Calculated properties

optB88-vdW//rev-vdW-DF2 gives the reaction RuCp2* → Ru(cyclo[CCHCHCHCH])(Cp)* + H* on Al/Ru-terminated RuAl(110) (remark: the same calculation in rev-vdW-DF2 missed its lab check) a reaction barrier measured from the adsorbed reactant of 0.32 eV and a transition-state energy relative to the gas-phase reactant of -0.55 eV.